DFT results

[r²SCAN ΔSCF on r²SCAN+rVV10 geometries] α-cristobalite SiO2(101) surface with 4.9 single silanol groups per nm², O atom (in Cl2HO3Si; bonded to H and O; accepting an H bond from O, donating an H bond to O) of the adsorbed product of the step O-SiHCl2* + O3 → O-SiCl2(OOOH)* (earlier: SiHCl3 binds at O-H and loses Cl as HCl), areal coverage of 0.61 per square nanometer (remark: its lab check passed, but had no case like this; the product may have lower forms; less sure, as electrons probably drifted into a level that the hole pulls down): O 1s BE (vs. E_vac of the adsorbate-free surface, one-point calibration to experiment) = 539.73 eV, O 1s relative binding energy (substrate line set to zero) = 1.76 eV, core-hole screening contribution to the O 1s BE shift relative to the substrate signal = -0.01 eV
[r²SCAN ΔSCF on r²SCAN+rVV10 geometries] hydroxylated monoclinic HfO2(001), with 7.6 bridging OH per nm², O atom (in MoO2; bonded to Mo, and to Hf of the surface) of the adsorbed product of the step O-H* + O-MoO2Cl* → (O)2MoO2* + HCl (earlier: MoO2Cl2 binds at O-H and loses Cl as HCl), coverage 0.95 per nm² (remark: its lab check passed, but had no case like this; the product may have lower forms): O 1s BE (vs. E_vac of the adsorbate-free surface, one-point calibration to experiment) = 535.61 eV, O 1s relative binding energy (substrate line set to zero) = 0.31 eV, O 1s BE shift from the substrate line (initial-state part only) = 0.51 eV, core-hole screening contribution to the O 1s BE shift relative to the substrate signal = -0.20 eV
[PBEsol ΔSCF on r²SCAN+rVV10 geometries] surface-hydroxylated (0001) α-Al2O3 (areal density of bridging OH = 15.3 nm⁻²), O atom (in C5CrO5; bonded to C; 2.7 Å above the adsorbate-free surface's top heavy atom; one of 4 alike) of the adsorbed product of the step Cr(CO)6 → Cr(CO)5* + CO, areal coverage of 0.73 per square nanometer (remark: its lab check passed, but had no case like this; the product may have lower forms): O 1s BE (vs. E_vac of the adsorbate-free surface, one-point calibration to experiment) = 537.76 eV, O 1s relative binding energy (substrate line set to zero) = 3.42 eV
[PBEsol ΔSCF on r²SCAN+rVV10 geometries] fluorinated wurtzite ZnO(10-10) with 11.9 F per nm², surface O atom (bonded to O and 2 Zn; 2.2 Å below the adsorbate-free surface's top heavy atom; one of 2 alike) beside reacted F2 (split into 2 × F (on Zn)), areal coverage of 0.75 per square nanometer (remark: its lab check passed, but had no case like this; the surface is metastable, as it has a lower form; other products may be lower; less sure, as electrons probably drifted into a level that the hole pulls down): O 1s BE (vs. E_vac of the adsorbate-free surface, one-point calibration to experiment) = 538.56 eV, O 1s relative binding energy (substrate line set to zero) = 1.37 eV
[r²SCAN ΔSCF on r²SCAN+rVV10 geometries] hydroxylated monoclinic ZrO2(-111), with 4.5 bridging OH per nm², surface O atom (bonded to 3 Zr, and to Si of the adsorbate; 0.9 Å below the adsorbate-free surface's top heavy atom) beside intact adsorbed Si2H6, coverage 0.75 per nm² (remark: its lab check passed, but had no case like this; a bond of the surface opens): O 1s BE (vs. E_vac of the adsorbate-free surface, one-point calibration to experiment) = 534.79 eV, O 1s relative binding energy (substrate line set to zero) = 0.13 eV, O 1s BE shift from the substrate line (initial-state part only) = 0.03 eV, core-hole screening contribution to the O 1s BE shift relative to the substrate signal = 0.10 eV
[HSE06 ΔSCF on r²SCAN+rVV10 geometries] (111) facet of In2O3 in the bixbyite structure, hydroxylated to 3.4 bridging OH per nm², O atom (in C9H21O3Ti; bonded to C and Ti, and to In of the surface; one of 2 alike) of the adsorbed product of the step O-H* + Ti(OiPr)4 → O-Ti(OiPr)3* + iPrOH, areal coverage of 0.56 per square nanometer (remark: its lab check passed, but had no case like this; the product may have lower forms): O 1s BE (vs. E_vac of the adsorbate-free surface, one-point calibration to experiment) = 535.83 eV, O 1s relative binding energy (substrate line set to zero) = 2.00 eV
[r²SCAN ΔSCF on r²SCAN+rVV10 geometries] silicon (100) surface (2×1) whose dimers each carry one hydrogen atom and one NH2 group, with all the groups on the same side of the row, O atom (bonded to 2 Si of the surface; O-surface Si 1.65 to 1.67 Å) of reacted RuO4 (split into ORu (on Si) and 3 × O (on Si)), areal coverage of 0.85 per square nanometer (remark: its lab check passed, but had no case like this; other products may be lower): O 1s BE (vs. E_vac of the adsorbate-free surface, one-point calibration to experiment) = 535.42 eV
[r²SCAN ΔSCF on r²SCAN+rVV10 geometries] hydroxylated anatase TiO2(001) surface (4.7 terminal OH/nm²), O atom (in C2H4O; bonded to C, and to Ti of the surface) of reacted MeCHO (turned into C2H5O2 (with OH from the slab, on Ti)), areal coverage of 0.78 per square nanometer (remark: the real surface's full reconstruction is left out; other products may be lower): O 1s BE (vs. E_vac of the adsorbate-free surface, one-point calibration to experiment) = 536.51 eV, O 1s relative binding energy (substrate line set to zero) = 0.86 eV, O 1s BE shift from the substrate line (initial-state part only) = 0.02 eV, core-hole screening contribution to the O 1s BE shift relative to the substrate signal = 0.84 eV